{"formula": "(100) face of cubic TaN carrying 5.2 adsorbed oxygen atoms per nm², with no adsorbates beforehand", "case": "0.77 nm² cell", "xc": "r2SCAN+rVV10", "remark": "a rebuilt layer, which a real surface needn't reach; the starting surface has a lower form", "mean Bader charge before the modification (surface Ta bonded to 2 O of the added atoms) [e]": 1.90, "mean Bader charge after the modification (surface Ta bonded to 2 O of the added atoms) [e]": 2.49, "mean length of the intact back bonds to N before the modification (surface Ta bonded to 2 O of the added atoms) [Å]": 2.203, "mean length of the intact back bonds to N after the modification (surface Ta bonded to 2 O of the added atoms) [Å]": 2.025}
{"formula": "H-passivated 4H-SiC(000-1), one H on each outermost C, after 8.1 H per nm² have been taken up", "case": "0.98 nm² cell", "xc": "r2SCAN+rVV10", "remark": "a rebuilt layer, which a real surface needn't reach; on the hexagonally stacked one of this polytype's two terraces", "mean Bader charge before the modification (surface Si bonded to 1 H of the added atoms) [e]": 2.91, "mean Bader charge after the modification (surface Si bonded to 1 H of the added atoms) [e]": 2.87, "mean length of the intact back bonds to C before the modification (surface Si bonded to 1 H of the added atoms) [Å]": 1.873, "mean length of the intact back bonds to C after the modification (surface Si bonded to 1 H of the added atoms) [Å]": 1.887}
{"formula": "I-adsorbed Ge(100) (θ = 12.5 I/nm², clean starting surface: p(2×2), buckled dimers)", "case": "1.28 nm² cell", "xc": "r2SCAN+rVV10", "remark": "a lower structure may exist; a rebuilt layer, which a real surface needn't reach", "mean Bader charge before the modification (lifted surface Ge bonded to 2 I of the added atoms) [e]": 0.06, "mean Bader charge after the modification (lifted surface Ge bonded to 2 I of the added atoms) [e]": 0.50, "mean length of the intact back bonds to Ge before the modification (lifted surface Ge bonded to 2 I of the added atoms) [Å]": 2.531, "mean length of the intact back bonds to Ge after the modification (lifted surface Ge bonded to 2 I of the added atoms) [Å]": 2.606}
{"formula": "clean Pd(111) surface after uptake of 11.4 F atoms/nm²", "case": "0.79 nm² cell", "xc": "r2SCAN+rVV10", "remark": "a rebuilt layer, which a real surface needn't reach; its electronic state is in doubt; r2SCAN+rVV10's magnetism here may be an artefact", "mean Bader charge before the modification (lifted surface Pd bonded to 4 F of the added atoms) [e]": -0.04, "mean Bader charge after the modification (lifted surface Pd bonded to 4 F of the added atoms) [e]": 1.15, "mean length of the intact back bonds to Pd before the modification (lifted surface Pd bonded to 4 F of the added atoms) [Å]": 2.751, "mean length of the intact back bonds to Pd after the modification (lifted surface Pd bonded to 4 F of the added atoms) [Å]": 3.017}
{"formula": "a rearranged form of bare β-Si3N4(0001), after adsorbing 2.7 HF per nm²", "case": "1.50 nm² cell", "xc": "r2SCAN+rVV10", "remark": "a rebuilt layer, which a real surface needn't reach", "mean Bader charge before the modification (surface Si bonded to 1 F of the added atoms) [e]": 3.06, "mean Bader charge after the modification (surface Si bonded to 1 F of the added atoms) [e]": 3.24, "mean length of the intact back bonds to N before the modification (surface Si bonded to 1 F of the added atoms) [Å]": 1.725, "mean length of the intact back bonds to N after the modification (surface Si bonded to 1 F of the added atoms) [Å]": 1.742}
{"formula": "GaN(0001) with 7.6 × 10¹⁴ HCl/cm² adsorbed on an initial termination of 75% Ga–NH2 and 25% Ga–NH3", "case": "1.05 nm² cell", "xc": "r2SCAN+rVV10", "remark": "a rebuilt layer, which a real surface needn't reach; the polar slab has an unscreened field", "mean Bader charge before the modification (surface N bonded to 1 H of the added atoms) [e]": -1.66, "mean Bader charge after the modification (surface N bonded to 1 H of the added atoms) [e]": -1.50, "mean length of the intact back bonds to Ga before the modification (surface N bonded to 1 H of the added atoms) [Å]": 1.943, "mean length of the intact back bonds to Ga after the modification (surface N bonded to 1 H of the added atoms) [Å]": 1.948}
{"formula": "initially bare hexagonal La2O3(0001), after adsorbing 5.8 HBr per nm²", "case": "1.20 nm² cell", "xc": "r2SCAN+rVV10", "remark": "a rebuilt layer, which a real surface needn't reach", "mean Bader charge before the modification (surface O bonded to 1 H of the added atoms) [e]": -1.41, "mean Bader charge after the modification (surface O bonded to 1 H of the added atoms) [e]": -1.35, "mean length of the intact back bonds to La before the modification (surface O bonded to 1 H of the added atoms) [Å]": 2.665, "mean length of the intact back bonds to La after the modification (surface O bonded to 1 H of the added atoms) [Å]": 2.725}
{"formula": "initially clean monoclinic WO3(001) with 1.8 HF per nm² adsorbed", "case": "1.08 nm² cell", "xc": "r2SCAN+rVV10", "mean Bader charge before the modification (surface W bonded to 1 F of the added atoms) [e]": 3.12, "mean Bader charge after the modification (surface W bonded to 1 F of the added atoms) [e]": 3.24, "mean length of the intact back bonds to O before the modification (surface W bonded to 1 F of the added atoms) [Å]": 1.929, "mean length of the intact back bonds to O after the modification (surface W bonded to 1 F of the added atoms) [Å]": 1.908}
{"formula": "I-adsorbed Si(100) (θ = 8.5 I/nm², clean starting surface: p(2×2), buckled dimers)", "case": "1.18 nm² cell", "xc": "r2SCAN+rVV10", "remark": "a rebuilt layer, which a real surface needn't reach", "mean Bader charge before the modification (lifted surface Si bonded to 3 I of the added atoms) [e]": 0.32, "mean Bader charge after the modification (lifted surface Si bonded to 3 I of the added atoms) [e]": 1.23, "mean length of the intact back bonds to Si before the modification (lifted surface Si bonded to 3 I of the added atoms) [Å]": 2.338, "mean length of the intact back bonds to Si after the modification (lifted surface Si bonded to 3 I of the added atoms) [Å]": 2.449}
{"formula": "hydroxylated bixbyite Y2O3(111) (3.1 bridging OH nm⁻²) after exchange of 1.0 OH nm⁻² for Br", "case": "1.94 nm² cell", "xc": "r2SCAN+rVV10", "mean Bader charge before the modification (surface Y bonded to 1 Br of the added atoms) [e]": 2.23, "mean Bader charge after the modification (surface Y bonded to 1 Br of the added atoms) [e]": 2.21, "mean length of the intact back bonds to O before the modification (surface Y bonded to 1 Br of the added atoms) [Å]": 2.276, "mean length of the intact back bonds to O after the modification (surface Y bonded to 1 Br of the added atoms) [Å]": 2.264}
{"formula": "fluorinated anatase TiO2(001), with 4.7 terminal F per nm², after adsorbing 3.1 HF per nm²", "case": "1.28 nm² cell", "xc": "r2SCAN+rVV10", "remark": "a rebuilt layer, which a real surface needn't reach", "mean Bader charge before the modification (surface O bonded to 2 H of the added atoms) [e]": -1.08, "mean Bader charge after the modification (surface O bonded to 2 H of the added atoms) [e]": -1.21, "mean length of the intact back bonds to Ti before the modification (surface O bonded to 2 H of the added atoms) [Å]": 1.825, "mean length of the intact back bonds to Ti after the modification (surface O bonded to 2 H of the added atoms) [Å]": 2.170}
{"formula": "clean W(110) surface after uptake of 10.6 S atoms/nm²", "case": "0.85 nm² cell", "xc": "r2SCAN+rVV10", "mean Bader charge before the modification (surface W bonded to 2 S of the added atoms) [e]": -0.07, "mean Bader charge after the modification (surface W bonded to 2 S of the added atoms) [e]": 0.41, "mean length of the intact back bonds to W before the modification (surface W bonded to 2 S of the added atoms) [Å]": 2.718, "mean length of the intact back bonds to W after the modification (surface W bonded to 2 S of the added atoms) [Å]": 2.702}